MgMoN2 [P63/mmc] (-3% biaxial strain in the (10-10) plane) was studied in DSH, where its calculated minimum vertical band gap equals 2.161 eV.
Within r2SCANh, Ga<sub>2</sub>Al<sub>2</sub>As<sub>3</sub>Sb [Cmm2] is found to have a calculated minimum vertical band gap of 1.256 eV.